First-principles data

| compound | space group | system | functional | energy relative to the unstrained cell [meV/atom] | mean in-plane stress, positive in tension [GPa] |
|---|---|---|---|---|---|
| Y2GeSiO7 | Cm | -1.5% biaxial strain in the (010) plane | GGA-PBE | 4.196 | -3.047 |
| wurtzite gallium arsenide | - | +2% biaxial strain in the (10-10) plane | GFN1-xTB (tight binding) | 6.591 | 2.136 |
| GaBP2 | P3m1 | +2% biaxial strain in the (0001) plane | PW91 | 9.025 | 4.341 |
| tetragonal zirconium dioxide | - | +2.4% biaxial strain in the (001) plane, other dimensions held | GGA-PBEsol | 21.64 | 12.90 |